Computed values

Crystal & Symmetry & Case & Functional & Mean radial shift ⟨Δr⟩ of the defect's first neighbours (negative if inward) [Å] & Displacement d$_{max}$ of the most displaced host atom [Å] \\
\hline
SnGe$_{13}$ & Cm & neutral Va$_{Ge}$ center (site 3 of 13), 42-atom simulation cell & DFT-PBEsol & -0.445 & 0.486 \\
Au$_{2}$Cu$_{4}$Sn$_{3}$Bi$_{3}$ & P3m1 & neutral Va$_{Cu}$ center (site 1 of 4), 36-atom simulation cell & DFT (r2SCAN) & -0.050 & 0.085 \\
Ag$_{2}$SnSe$_{3}$ & Fdd2 & neutral Va$_{Ag}$ center (site 2 of 3), 24-atom simulation cell & DFT-PBEsol & -0.265 & 0.360 \\
Ca$_{2}$HfPt$_{7}$P$_{3}$ & I$\bar{4}$m2 & neutral Va$_{Pt}$ center (site 4 of 4), 26-atom simulation cell & DFT (r2SCAN) & -0.030 & 0.072 \\
TaAl$_{7}$ & Fm$\bar{3}$m & neutral Al$_{Ta}$ center, 64-atom simulation cell & DFT (r2SCAN) & 0.001 & 0.041 \\
ordered Sc$_{2}$CuGa$_{0.5}$Al$_{0.5}$ & R$\bar{3}$m & neutral Va$_{Sc}$ center (14-fold site), 32-atom simulation cell & DFT (r2SCAN) & -0.081 & 0.565 \\
Si$_{4}$CGe$_{3}$ & P$\bar{4}$m2 & neutral Va$_{Ge}$ center (site 1 of 2), 64-atom simulation cell & DFT (r2SCAN) & -0.328 & 0.522 \\
RuCo$_{3}$CuAl$_{3}$ & P4mm & neutral Va$_{Al}$ center (next to 5 Al, 5 Co and 4 Ru), 32-atom simulation cell & DFT (r2SCAN) & -0.030 & 0.069 \\
SrHfV2O8 & P-1 & neutral O vacancy (site 2 of 3), 36-atom cell & hybrid DFT (HSE06) & 0.341 & 0.497 \\
Ti$_{6}$PtSn & Pm$\bar{3}$ & neutral Va$_{Sn}$ center, 32-atom simulation cell & DFT (r2SCAN) & -0.018 & 0.019 \\
UNiO4 & Imma & neutral Ni-on-U antisite, 24-atom cell & DFT-PBEsol & -0.038 & 0.267 \\
Ti$_{3}$AlN$_{2}$ MAX phase & - & neutral Va$_{N}$ center, 48-atom simulation cell & DFT (r2SCAN) & 0.056 & 0.065 \\
Sr$_{2}$Ta$_{5}$O$_{9}$ & P4/mmm & neutral Va$_{Ta}$ center (6-fold site), 32-atom simulation cell & DFT (r2SCAN) & 0.120 & 0.510 \\
Sc4AsSb2Bi & P2/m & neutral Bi-on-As antisite, 32-atom cell & DFT (r2SCAN) & 0.147 & 0.154 \\
YIn$_{3}$N$_{4}$ & Pm$\bar{3}$m & neutral Va$_{Y}$ center, 32-atom simulation cell & DFT (r2SCAN) & 0.063 & 0.067 \\
ordered GeSe$_{0.5}$Te$_{0.5}$ & R3m & neutral Ge$_{Se}$ center, 28-atom simulation cell & r²SCAN+rVV10 & -0.111 & 0.122 \\